Calculated properties

HfSiO4 (I41/amd), Co on Hf's site, charge -2, spin 3/2, about Cs symmetry, nucleus: O with 1 Si at 1.61 Å, 1 Co at 2.15 Å and 1 Hf at 2.16 Å, 2.15 Å from the atom with the most spin, mean of 2 alike
functional: DD-PBE0 on HSE06 geometries
remark: the sign means little, as η is near 1
nuclear quadrupole coupling constant of ¹⁷O: 2.80 MHz

ordered Hf0.5Zr0.5O2 (Pc, monoclinic), yttrium replacing zirconium (YZr), polar orthorhombic phase, Hf and Zr in alternate (001) planes, charge +1, spin 1, about C1 symmetry, nucleus: O with 2 Zr at 2.07 to 2.15 Å and 1 Hf at 2.16 Å, 2.58 Å from the atom with the most spin
functional: DD-PBE0 on HSE06 geometries
remark: a lower, rearranged state exists; the sign means little, as η is near 1
nuclear quadrupole coupling constant of ¹⁷O: 0.98 MHz

the reactant complex of the gas-phase insertion InCl3 + SiHCl → In(SiHCl2)Cl2, singlet
functional: PBE0-D3(BJ)//ωB97X-D3(BJ)
remark: not checked against measurements
ΔH_298 with respect to the isolated reactants: -106.5 kJ mol⁻¹

NbN (P-6m2), Fe migration by the vacancy mechanism, on N's site, paired with a vacancy of N
functional: optB86b-vdW on r²SCAN geometries
remark: the same calculation in r2SCAN missed its lab check
diffusion activation energy at constant vacancy concentration: 1.27 eV